We ran DFT-r2SCAN on polar orthorhombic (Pca21) ZrO$_{2}$ with Lu on 12.5% of the cation sites and Nb on 12.5% of the cation sites (stress-free, one quasi-random Zr24Lu4Nb4O64 cell) (remark: not checked against measurements) and found that its lattice constant a is 5.290 Å, its b-axis lattice parameter is 5.070 Å and its unit-cell edge c is 5.101 Å.

When interstitial O at the coincidence interface of tetragonal MoSi2(110) with TiN(001) (one solute atom per 1.06 nm², matched at 6:12 surface cells, rotated by 1.7°, TiN strained by 2.7% and -3.8%) is calculated with DFT-PBEsol (remark: the same calculation in r2SCAN missed its lab check; an idealized interface, with no sites tried inside the TiN), the Rice-Wang strengthening energy per solute atom (positive = strengthening, negative = embrittling), solute remaining on the TiN surface is -0.55 eV.

We ran LAK on r²SCAN geometries on an H atom (neighbours Zn at 1.83 Å (which has 4 O); nearest O at 2.27 and 2.40 Å) with the most spin in its sphere at interstitial H (charge 0; as H on metal; nearest metals Zn at 1.8 Å, Zn at 2.3 Å, Ga at 2.5 Å, Ga at 2.9 Å and Ga at 3.1 Å) in amorphous Ga-Zn mixed oxide with a molar Ga-to-Zn ratio of 5:1 (remark: a learned potential made the glass; this form is never the stable one in HSE06) and found that its ¹H isotropic hyperfine parameter a is 1173 MHz, its principal ¹H hyperfine coupling constant of least magnitude is 1170 MHz, its ¹H hyperfine coupling tensor principal component (intermediate in magnitude) is 1175 MHz and its A$_{max}$(¹H) (hyperfine principal value of largest magnitude) is 1176 MHz.

We ran r²SCAN-D4//ωB97X-D3(BJ) on the reactant complex of the gas-phase insertion TiCpCl3 + SiCl2 → Ti(SiCl3)CpCl2 (singlet) (remark: not checked against measurements) and found that its H(298 K) − ΣH(free reactants, 298 K) is -29.3 kJ/mol.

We ran DFT-r2SCAN on substitutional S on Si sites at the (131) twin boundary of C54-TiSi$_{2}$ (one solute atom per 0.73 nm², with a the shortest axis and c the longest) (remark: not checked against measurements) and found that its Rice-Wang change in cleavage work per impurity atom (negative when embrittling), impurity at its minimum-energy site on either cleaved surface is -1.12 eV, its change in ideal work of separation per area, solute in its most stable free-surface site on either side is -0.25 J/m2 and its surface binding energy of the solute with respect to a substitutional site in bulk TiSi$_{2}$, most stable site on either fracture surface, negative for binding is -1.38 eV.

We ran DFT-r2SCAN on an O atom (bonded to 4 In at 2.15 to 2.30 Å) in In-Ga-Zn oxide (amorphous, 3:1:2 metal atomic ratio) (defect-free, quenched sample 4) (remark: such values missed their lab check; a learned potential made the glass) and found that its electric quadrupole coupling constant C_Q of the O-17 nucleus is -1.60 MHz and its asymmetry η$_{Q}$ of the quadrupole coupling tensor is 0.65.

We ran ωB97X-D3(BJ) on gaseous TeMe(CF3) (name: methyl(trifluoromethyl)tellurium) and found that its zero-point vibrational energy (ZPVE) is 1.388 eV.

We ran DFT-PBEsol on a Rh adatom on Ir(111) (remark: the same calculation in r2SCAN+rVV10 missed its lab check on barriers) and found that its E$_{d}$ (hopping, easiest direction) is 0.243 eV.

When a Ta atom occupying a Te lattice site in paratellurite (tellurium dioxide) is calculated with DFT-r2SCAN, the tantalum Bader net charge at a total defect charge of +1 is 2.94 e and the tantalum Bader net charge at a total defect charge of -1 is 3.00 e.

We ran CCSD(T)//ωB97X-D3(BJ) on the gas-phase electron-impact dissociative ionization e + WO2(OH)2 → WO(OH)2⁺ + O + 2e (remark: not checked against measurements) and found that its reaction threshold energy from thermochemistry at 0 K is 14.90 eV.

When the band of the N-H stretch of hydrogen-bonded NH2 bonded to two Si (the higher in wavenumber of 2 such; one mode per cell) at the reacting site after the step N-H* + MoF6 → N-MoF5* + HF on (0001)-oriented β-Si$_{3}$N$_{4}$ with 6.0 NH$_{2}$ and 6.0 NH surface species per nm² (1.5 nm² cell) is calculated with rev-vdW-DF2 (remark: the product may have lower forms), the bond length averaged over the stretching bonds is 1.056 Å.

When an Al(CH$_{3}$)$_{2}$Cl adsorbate on γ-phase TiAl(110) with Al termination is calculated with r²SCAN+rVV10//rev-vdW-DF2 (remark: the same calculation in rev-vdW-DF2 missed its lab check on binding energies; the slab's lower magnetic state isn't used), the ΔG$_{ads}$ (harmonic approximation, 200 °C, 10 Pa) is -0.11 eV, the ΔG$_{ads}$ (harmonic approximation, 300 °C, 10 Pa) is 0.17 eV and the ΔG$_{ads}$ (harmonic approximation, 400 °C, 10 Pa) is 0.45 eV.

We ran DFT-HSE06 on an O atom (bonded to 3 Hf at 2.13 to 2.40 Å and 1 In at 2.19 Å; 1.6 Å into the amorphous HfO2 from the interface) in a stack of HfO$_{2}$/InAs(001) stack (In-terminated substrate) (remark: one small model of the interface) and found that its q_O (IAO, ground state) is -0.81 e.

We ran scalar-relativistic Hartree-Fock on a free pair of neutral lanthanum and tungsten atoms (lowest electronic state found, relative to the separate atoms) (remark: not checked against measurements; lacks spin-orbit coupling, which matters here) and found that its pair potential V(r) at r = 1.8 Å is 9.469 eV, its pair potential V(r) at r = 2 Å is 3.886 eV and its pair potential V(r) at r = 2.2 Å is 1.825 eV.

We ran PBEsol on rescaled r²SCAN geometries on a free-standing (0001) slab, 0.72 nm thick, of tantalum nitride (#187) (5 atomic layers, both faces Ta-terminated, with 6.7 Cl atoms/nm² adsorbed in an ordered layer on the top face, 300 K, current along [1-100]) (remark: not checked against measurements; a slightly lower magnetic state may exist; the adsorbed atoms are so close that they probably repel and overlap) and found that its width-normalised Sharvin conductance G$_{Sh}$/W is 4.56 G₀/nm, its ballistic electrical conductance divided by cross-section area is 0.492 ×10¹⁵ S/m², its (G$_{bal}$/A)/(G$_{bal}$/A)_bulk is 10.6 and its conductivity relative to bulk at the same constant relaxation time is 9.03.

When Cu_2 on clean AlN(10$\bar{1}$0) (lowest form found, unreacted with the surface) is calculated with rev-vdW-DF2 (remark: the same calculation in r2SCAN+rVV10 missed its lab check; the flat form isn't level), the energy per atom to break the cluster up completely into isolated adatoms on the surface is 0.49 eV, the dissociation energy for loss of one atom as an isolated adatom is 0.99 eV, the E$_{form}$ per atom (vs. bulk metal) is 0.97 eV and the average binding energy per atom of the supported cluster, free-atom reference (positive = bound) is 2.63 eV.